Simulation summary

Q: What does DFT-r2SCAN give for Mg3BeSe4 [P-43m]?
A: The K_0 is 57 GPa.

Task: estimate the DFT-PBEsol result for La₂PdIrGa₄ [Amm2, no. 38].
Answer: K_0 74 GPa

Task: estimate the DFT (LDA) result for CoGeSi [F4̄3m, no. 216].
Answer: K_0 160 GPa

Q: What does PET-OMAD-S (machine-learned potential) give for Hf₂SnTe₃H₆ [Cm, no. 8]?
A: The K_0 is 67 GPa.

Task: estimate the DFT-PBEsol result for Mg₂Cd₄SeS₃Te₂ [P1, no. 1].
Answer: K_0 50 GPa

Task: estimate the MACE-MPA-0 (machine-learned potential) result for Sr₂ThAg₂S₅ [C2/m, no. 12].
Answer: K_0 39 GPa

Q: What does DFT-PBEsol give for K₂PtSeS [C2/c, no. 15]?
A: The K_0 is 35 GPa.

Q: What does MACE-MPA-0 (machine-learned potential) give for Ta₃Pt₄ [I4/mmm, no. 139]?
A: The K_0 is 236 GPa.

Task: estimate the DFT-PBEsol result for BeMgSn₂Sb₄ [I4̄2m, no. 121].
Answer: K_0 46 GPa

Q: What does HSE06+D3(BJ) give for Sc₂CF₂ [P3̄m1, no. 164]?
A: The K_0 is 88 GPa.

Task: estimate the DFT-PBEsol result for In₂ScTi₅Ag₄ [I4/mmm, no. 139].
Answer: K_0 112 GPa

Task: estimate the DFT-PBEsol result for Mo₂RhCo [Pmmm, no. 47].
Answer: K_0 289 GPa

Task: estimate the PET-OMAD-S (machine-learned potential) result for MgAgCu₂ [I4̄m2, no. 119].
Answer: K_0 100 GPa

Task: estimate the DFT-PBEsol result for RuCuZn [P4/nmm, no. 129].
Answer: K_0 178 GPa

Q: What does DFT-HSE06 give for SrAgO₂ [P4/mmm, no. 123]?
A: The K_0 is 102 GPa.

Q: What does optPBE-vdW give for Ga₂TeSe [P6̄m2, no. 187]?
A: The K_0 is 24 GPa.